First-principles data

r2SCAN run on Co5Ni (space group Cmmm, No. 65) finished: imaginary part of the interband dielectric function at 0.5 eV = 69, imaginary part of the interband dielectric function at 0.75 eV = 44, imaginary part of the interband dielectric function at 1 eV = 30, imaginary part of the interband dielectric function at 1.25 eV = 25, imaginary part of the interband dielectric function at 1.5 eV = 21, imaginary part of the interband dielectric function at 2 eV = 18
r2SCAN run on Ag2Ga5Al5 (space group C2/m) finished: imaginary part of the interband dielectric function at 0.5 eV = 221, imaginary part of the interband dielectric function at 0.75 eV = 152, imaginary part of the interband dielectric function at 1 eV = 105, imaginary part of the interband dielectric function at 1.25 eV = 80, imaginary part of the interband dielectric function at 1.5 eV = 57, imaginary part of the interband dielectric function at 2 eV = 27